Calculated properties

At the AM05 level, the neutral germanium vacancy (next to 4 Pt) in Ti4Pt3NiGe4 [Amm2] (24-atom host supercell, chemical potentials taken from the elemental phases) (remark: doubtful: it includes the strain energy of another functional's geometry) shows an E_f of 3.9 eV.